Calculated properties

Task: estimate the DD-PBE0 on HSE06 geometries result for S on O's site next to interstitial Cu in monoclinic HfO2 (space group P21/c) (charge 0, spin 1/2, on the O site with 3 Hf at a mean 2.08 Å, about C1 symmetry, nucleus: O with 1 Cu at 1.98 Å and 3 Hf at 2.10 to 2.18 Å, 1.98 Å from the atom with the most spin) (remark: this charge is never the stable one).
Answer: ¹⁷O hyperfine coupling (Axx + Ayy + Azz)/3 -26.3 MHz, axial component of the ¹⁷O hyperfine tensor, (A∥ − A_iso)/2 -9.44 MHz, ¹⁷O NQCC -1.78 MHz and integrated spin magnetization in the atom's Voronoi volume 0.059 electrons

Q: What does DD-PBE0 on HSE06 geometries give for the Si-Al pair (Si_Zr–Al_Zr) in monoclinic zirconia (space group P2₁/c) (charge 0, spin 1/2, about C1 symmetry, nucleus: O with 1 Si at 1.64 Å, 1 Al at 2.00 Å and 1 Zr at 2.23 Å, 4.25 Å from the atom with the most spin) (remark: a lower, rearranged state exists)?
A: The ¹⁷O hyperfine coupling (Axx + Ayy + Azz)/3 is -3.24 MHz, the axial component of the ¹⁷O hyperfine tensor, (A∥ − A_iso)/2 is -4.18 MHz, the ¹⁷O NQCC is 2.91 MHz and the integrated spin magnetization in the atom's Voronoi volume is 0.023 electrons.

Q: What does r2SCAN on HSE06 geometries give for Hf on Al's site next to Mg on Al's site in alpha-Al2O3 (space group R-3c) (charge -1, spin 1/2, about C3 symmetry, nucleus: O with 3 Al at 1.83 to 1.96 Å and 1 Hf at 2.05 Å, 2.05 Å from the atom with the most spin, mean of 3 alike) (remark: in a test radical the isotropic part was over 25% off the all-electron value)?
A: The ¹⁷O hyperfine coupling (Axx + Ayy + Azz)/3 is -2.62 MHz and the axial component of the ¹⁷O hyperfine tensor, (A∥ − A_iso)/2 is -3.23 MHz.

Task: estimate the DD-PBE0 on HSE06 geometries result for the O-Zr pair (Oᵢ–Zr_Si) in alpha-quartz silica (space group P3₂21) (charge -1, spin 1/2, about C1 symmetry, nucleus: O with 2 Si at 1.59 to 1.62 Å, 2.57 Å from the atom with the most spin).
Answer: ¹⁷O hyperfine coupling (Axx + Ayy + Azz)/3 -13.9 MHz, axial component of the ¹⁷O hyperfine tensor, (A∥ − A_iso)/2 -2.79 MHz, ¹⁷O NQCC -5.69 MHz and integrated spin magnetization in the atom's Voronoi volume 0.015 electrons

Task: estimate the DD-PBE0 on HSE06 geometries result for the Zr-Li pair (Zr_Ga–Li_Ga) in monoclinic gallium oxide (charge +1, spin 1, on the Ga site with 4 O at a mean 1.84 Å and the Ga site with 6 O at a mean 2.00 Å, about C1 symmetry, nucleus: O with 3 Ga at 1.86 to 2.00 Å, 4.95 Å from the atom with the most spin).
Answer: ¹⁷O hyperfine coupling (Axx + Ayy + Azz)/3 -14.8 MHz, axial component of the ¹⁷O hyperfine tensor, (A∥ − A_iso)/2 -9.99 MHz, ¹⁷O NQCC 4.01 MHz and integrated spin magnetization in the atom's Voronoi volume 0.111 electrons

Q: What does PBEsol on HSE06 geometries give for Cu substituting for Mg in rock-salt magnesium oxide (charge 0, spin 1/2, about D4h symmetry, nucleus: O with 5 Mg at 2.06 to 2.10 Å and 1 Cu at 2.16 Å, 2.16 Å from the atom with the most spin, mean of 4 alike)?
A: The ¹⁷O hyperfine coupling (Axx + Ayy + Azz)/3 is -8.47 MHz, the axial component of the ¹⁷O hyperfine tensor, (A∥ − A_iso)/2 is -6.27 MHz, the ¹⁷O NQCC is -1.28 MHz and the integrated spin magnetization in the atom's Voronoi volume is 0.034 electrons.

Task: estimate the r2SCAN on HSE06 geometries result for Y substituting for Ge in quartz-type germanium dioxide (charge +2, spin 3/2, about C1 symmetry, nucleus: O with 1 Ge at 1.79 Å, with the most spin) (remark: a lower, rearranged state exists; a state with opposed spins is lower; the ground state is unsure; in a test radical the isotropic part was over 25% off the all-electron value).
Answer: ¹⁷O hyperfine coupling (Axx + Ayy + Azz)/3 -34.2 MHz and axial component of the ¹⁷O hyperfine tensor, (A∥ − A_iso)/2 -43.8 MHz

Q: What does DD-PBE0 on HSE06 geometries give for the Y-La pair (Y_Hf–La_Zr) in ordered Hf₀.₅Zr₀.₅O₂ (space group Pc) (polar orthorhombic phase, Hf and Zr in alternate (001) planes, charge -1, spin 1/2, about C1 symmetry, nucleus: O with 1 Hf at 2.06 Å, 1 O at 2.08 Å, 1 Zr at 2.13 Å and 1 La at 2.33 Å, with the most spin) (remark: this charge is never the stable one)?
A: The ¹⁷O hyperfine coupling (Axx + Ayy + Azz)/3 is -51.9 MHz, the axial component of the ¹⁷O hyperfine tensor, (A∥ − A_iso)/2 is -85.3 MHz, the ¹⁷O NQCC is -8.99 MHz and the integrated spin magnetization in the atom's Voronoi volume is 0.519 electrons.